Computed values

Within r2SCAN+rVV10, h-BN is found to have a lattice thermal conductivity κa at room temperature from r2SCAN BTE calculations of 295.76 W/m·K, a r2SCAN lattice thermal conductivity κL in the b direction at room temperature from the phonon Boltzmann equation of 295.76 W/m·K, a κL along c at room temperature (r2SCAN-BTE) of 6.08 W/m·K, a Λ50 at room temperature (phonon BTE, r2SCAN) of 77.5 nm, an isotropic average of the lattice thermal conductivity tensor at room temperature without isotopic disorder (phonon Boltzmann equation, r2SCAN meta-GGA) of 252.12 W/m·K and a four-phonon scattering fraction for heat-carrying modes at room temperature from the Boltzmann transport equation with r2SCAN of 9.0 %. Experimentally, it has a thermal conductivity of 400 W/(m K) (hexagonal, in the basal plane) and a thermal conductivity of 3 W/(m K) (hexagonal, along c, approximate value).
Within r2SCAN+rVV10, Hg3CdTe4 in P-43m, cubic is found to have a spectral width of the hyperbolic region of 0.00 eV, a CIE 1976 a,b chroma of 9, a L* colour parameter of 68, a CIE a* of 1, a b* (yellowness/blueness) of 9 and a planar-surface αs of 66 %.
Y4Cu2Cd3 in P2/m, monoclinic was studied in DFT (r2SCAN), where its crystallographic density Dx equals 6.48 g cm⁻³, its decomposition energy (negative if stable) equals 31 meV per atom, its cohesion energy equals 3.38 eV/atom and its DOS(EF) equals 0.72 per eV per atom.
Within Boltzmann equation in PET-MAD, on a structure that the potential relaxed and DFT didn't, Ge3SiO8 in Cmmm, orthorhombic (temperature: 300) is found to have a mean lattice thermal conductivity κL at room temperature (BTE, machine learning potential) of 39.14 W/m·K, a highest principal lattice thermal conductivity at room temperature from the Peierls–Boltzmann equation with a machine-learned force field of 48.88 W/m·K, a LTC in the most thermally resistive direction at room temperature from the phonon Boltzmann equation with MLIP force constants of 33.29 W/m·K, a lattice thermal conductivity anisotropy ratio κ_max/κ_min at room temperature (BTE, machine-learned potential) of 1.47, an average isotopically pure lattice thermal conductivity at room temperature (BTE, machine-learning potential) of 41.10 W/m·K and an average phonon linewidth as a percentage of frequency at room temperature from a BTE calculation with a machine learning potential (MLP) of 0.78 %.
Within the Bethe-Salpeter equation (on r2SCAN's bands), CsLiF2 in C2/c is found to have a BSE binding energy of the lowest singlet exciton of 1.630 eV, a singlet–triplet exchange splitting of the lowest exciton of 271.1 meV, an oscillator strength of the first bright exciton along its strongest polarization direction of 3.2 per nm³, a total oscillator strength of the first bright excitonic transition of 1.07 per nm³, a splitting between the lowest singlet and the first non-dark singlet of 0.000 meV and an energy separation from S1 to the first bright excitonic state of 0.000 meV.
Ni3Rh5 in Cmmm was studied in DFT (r2SCAN), where its E_form equals 0.0 eV/atom.
Within Boltzmann equation in r2SCAN, FeSb4 in C2/m, monoclinic is found to have an off-diagonal share of the lattice thermal conductivity at room temperature from r2SCAN Boltzmann transport of 0.46 % and a mean phonon Γ/ω at room temperature (r2SCAN BTE) of 0.85 %.
Ni2Te in P4/nmm, tetragonal (no spin) was studied in r2SCAN+rVV10, where its compression modulus equals 136 GPa.
Within r2SCAN+rVV10, AuGeTe in Pmn21, orthorhombic is found to have a crystallographic density Dx of 8.57 g cm⁻³, a decomposition energy (negative if stable) of 38 meV per atom, a cohesion energy of 3.45 eV/atom and a DOS(EF) of 0.32 per eV per atom.
Within DFT (r2SCAN), YCu2Al in Fm-3m, cubic is found to have a crystallographic density Dx of 6.09 g cm⁻³, a decomposition energy (negative if stable) of 53 meV per atom, a cohesion energy of 4.23 eV/atom and a DOS(EF) of 0.34 per eV per atom.
Within Meep, on PBEsol, cubic TiO (gap: HSE06, wavelength: 248, period: 100, width: 30, height: 150) is found to have a wire-grid PER at 248 nm of -0.2 dB and a 248 nm transmittance as a wire-grid polarizer of 67 %.
Within DFT (r2SCAN), CaNi2GeAs in I4mm, tetragonal is found to have a r2SCAN square-wire resistivity ρ (w = 8 nm, T = 300 K, any SOC correction included) of 32.8 μΩ·cm, an electron momentum relaxation time at room temperature (Drude model) of 7.85 fs, a Ziman resistivity ρe-ph at T = 77 K (r²SCAN plus SOC correction, if any) of 5.40 μΩ·cm, a r2SCAN plasma frequency of 4.59 eV, a temperature coefficient of the phonon-limited resistivity at room temperature (r2SCAN, with any spin-orbit correction) of 0.354 % per K and a maximum-to-minimum directional resistivity ratio from r2SCAN with any spin-orbit coupling correction of 1.52.
Within r2SCAN+rVV10, the (101) face of CuZn2InSe4 in I-42m, tetragonal is found to have a surface energy of 0.6 J m⁻².
Within DFT (r2SCAN), La4O in Pm-3m, cubic is found to have an E_form of -1.2 eV/atom.
Within HSE06, on the structure from r2SCAN+rVV10, of the electrons alone, at long wavelengths, BaB2Se6 in Cmce, orthorhombic is found to have an optical birefringence from the HSE06 hybrid functional of 0.168 and a HSE06 refractive index of 2.372.
Within r2SCAN+rVV10, sinoite (Si2ON2) is found to have a shear modulus of elasticity of 101 GPa and a Young modulus of 239 GPa. In experiments on it, the shear modulus is 92 GPa (ceramic, hot-pressed) and the Young's modulus is 220 GPa (ceramic, hot-pressed).